compound  case  functional  remark  E_ads of the molecule (negative = bound) [eV]
a-SiO₂ with a surface OH coverage of 4.1 per nm²  (cyclopentadienyl)tris(dimethylamido)hafnium adsorbed on a full inhibitor layer of butanoic acid (bound by nPrCOOH + OH* → C4H7O2* + H2O; 3.4 per nm²), less one molecule per cell,, slab cell with a surface area of 1.45 nm²  r2SCAN+rVV10  not checked against measurements; one patch of a glass that a learned potential made; the slab has a lower form  -1.21